MACE-MPA-0 (machine-learned potential) gives TiNb₅W₂Al₄ (I4mm) (shear strain of +1.2% between the [110] and [001] directions) a shearing stress (τ) of 0.936 GPa. r2SCAN meta-GGA predicts that Cr6PdPtN2 (Fm-3m) (+6.75% shear strain between [001] and [110]) (remark: doubtful) has a shearing stress (τ) of 3.682 GPa. r2SCAN meta-GGA gives AgBiOTe (P4/nmm) (+2.25% shear strain between [001] and [110]) (remark: doubtful: the cell may not be fully relaxed) a shearing stress (τ) of 0.551 GPa. DFT (PBEsol) gives Ir₂SnPb₃ (Pn3̄m) (shear strain of +4.5% between the [001] and [110] directions) a shearing stress (τ) of 0.825 GPa. HISS gives Mo2Ru3Ni (P-6m2) (+6.75% shear strain between [11-20] and [1-100]) (remark: doubtful) a shearing stress (τ) of 6.721 GPa. HSE12s gives Pt2NiGa (P4/mmm) (+2.25% shear strain between [001] and [100]) (remark: doubtful) a shearing stress (τ) of 2.194 GPa. GAM predicts that Ga3AlAs3Sb (R3m) (+3.6% shear strain between [0001] and [1-100]) has a shearing stress (τ) of 1.191 GPa.